DFT results

formula, symmetry, system, theory, density of states within about 0.2 eV of the Fermi level [states/eV per atom]
V₃B₃C, Cmcm, "(001) face, 4.4 Å film", PBEsol, 0.568